DFT results

Ag2Zn2InGaS6 (P1); SCAN (remark: doubtful: it includes the strain energy of another functional's geometry); energy of mixing from AgZnGaS3 and AgZnInS3 in the Cm structure 1.502 meV/atom